When PdWS2Se2 [P-3m1] is calculated with vdW-DF3-opt1, the density of states within about 0.2 eV of the Fermi level is 0.283 states/eV per atom.

We ran LDA on Np [Im-3m] and found that its density of states within about 0.2 eV of the Fermi level is 3.378 states/eV per atom and its mean Fermi velocity is 2.901 10⁵ m/s.

When Ni3Ti-type TiPt3 (-2% (0001) biaxial strain) is calculated with r2SCAN, the energy relative to the unstrained cell is 19.66 meV/atom and the mean in-plane stress, positive in tension is -10.41 GPa.

When YFe [P6_3/mmc] is calculated with PBEsol, the formation energy is 0.04 eV per atom.

We ran HSE06 on SrAgIn [P-62m] and found that its formation energy is -0.38 eV per atom.

We ran HSE06 on Y3Ni3Zn2N2 [R-3m] and found that its density of states within about 0.4 eV of the Fermi level is 0.286 states/eV per atom.

When AlGa4NP4 [R3m] (-4.5% biaxial strain in the (0001) plane) is calculated with PBEsol, the volume is 16.9 Å³ per atom.

We ran SevenNet-l3i5 (machine-learned potential) on CoNiV2Sb4 [P-3m1] and found that its volume is 18.7 Å³ per atom.

We ran SCAN on ordered KBr0.8I0.2 [C2/m] (remark: doubtful) and found that its hole mass (harmonic mean over directions) is 1.713 m_e.

When Ba2SbVN4 [P4mm] is calculated with PET-MAD-S 1.6 (machine-learned potential), the lowest optical phonon at the zone centre (negative if imaginary) is 82.34 cm⁻¹.

We ran r2SCAN on ordered Mg0.8Cd0.2Te [P3m1] and found that its computed band gap is 2.11 eV.

When CsSnSbBr6 [P312] is calculated with PBEsol, the formation energy is -1.09 eV per atom.

We ran r2SCAN on NpAl3 [Pm-3m] (+4.5% strain along the [110] axis, no transverse cell relaxation) (remark: not the ground state; doubtful; without LO-TO splitting) and found that its highest zone-center phonon frequency is 270 cm⁻¹.

We ran Stillinger-Weber (force field) on Cd5HgSTe5 [Pmm2] and found that its volume is 32.3 Å³ per atom.

When MgGa3 [Pm-3m] is calculated with LDA, the lowest optical phonon at the zone centre (negative if imaginary) is 96.87 cm⁻¹.

We ran rVV10 on TiVFeCo [F-43m] (+1.6% biaxial strain in the (001) plane) and found that its net magnetic moment is 0.44 μB per atom.